Simulation summary

OsFeSr2O6 in P4/mmm, #123 (ordered P4/mmm structure with 33% unlike-atom pairs) was studied in PBE, where its spin polarisation near the Fermi level equals -6.05 %. InGaSe2 in R3m (on the lattice of InGaS2) was studied in PBE+D3(BJ), where its calculated smallest direct gap equals 0.938 eV. NiHfSi2 in P4/mmm, #123 was studied in MACE-MPA-0 (machine-learned potential), where its energy of formation equals -0.44 eV/atom. Within PBEsol, NiPtCoFe in Pm, #6 (-2.25% strain applied along the [100] axis) is found to have a volume of 11.9 Å³/atom. PtRuGeSi in Pmn21, #31 was studied in r2SCAN, where its volume equals 14.8 Å³/atom. Li2Pt7Pd7 in Cm (-0.8% biaxial strain in the (010) plane) was studied in PBE, where its lattice constant a equals 9.519 Å, its lattice constant b equals 5.564 Å, its lattice constant c equals 9.512 Å, its density equals 14.83 g/cm³, its mean distance to the nearest neighbour equals 2.741 Å and its shortest distance from Li to its first shell of neighbours equals 2.736 Å. GaAl5N3As3 in P3m1 was studied in revPBE+D3(BJ), where its density of states within about 0.4 eV of the Fermi level equals 0.103 states/eV per atom. Within LDA+U, ordered Sn0.5Si0.5O2 in P63, #173 is found to have a calculated band gap of 3.03 eV.